AlP (F-43m) with 6.25% of the Al atoms replaced by Be (1.5×10²¹ cm⁻³), periodically repeated neutral dopants, lattice constants fixed at the undoped r2SCAN values, no SOC; DFT-r2SCAN (remark: the same calculation in HSE06 missed its lab check); optical effective mass of the holes: 0.659 m_e; unscreened plasma energy: 1.78 eV
Si3Ge (P-4m2) with Be on 2.08% of the Si sites (7.5×10²⁰ cm⁻³), ordered alloy, periodic array of neutral dopants, site beside 2 Si and 2 Ge, at the undoped r2SCAN lattice, site symmetry mm2, no spin-orbit coupling; LAK on r²SCAN geometries (remark: the same calculation in HSE06 missed its lab check; another form is close in energy, and other methods may prefer it); optical effective mass of the holes: 0.414 m_e; unscreened plasma energy: 2.24 eV
magnesium-doped germanium (Fd-3m) with a substitutional dopant concentration of 6.8×10²⁰ cm⁻³ (1.56 at.%), neutral dopants on a regular lattice, r2SCAN cell of the dopant-free crystal, SOC off, L valley used for the CBM; TASK on r²SCAN geometries (remark: the same calculation in HSE06 missed its lab check; the band is ill-defined at some k-points; the mass is rough, as the band is strongly mixed); optical effective mass of the holes: 0.344 m_e; unscreened plasma energy: 2.34 eV
B-substituted Si3Ge (P-4m2, 0.521% of Si atoms replaced, dopant density 1.9×10²⁰ cm⁻³), ordered alloy, neutral dopants in periodic images, 4 Si neighbours, cell of undoped host at r2SCAN, -42m, no SOC; DFT-r2SCAN (remark: the same calculation in HSE06 missed its lab check; another form is close in energy, and other methods may prefer it); optical effective mass of the holes: 0.315 m_e; unscreened plasma energy: 0.908 eV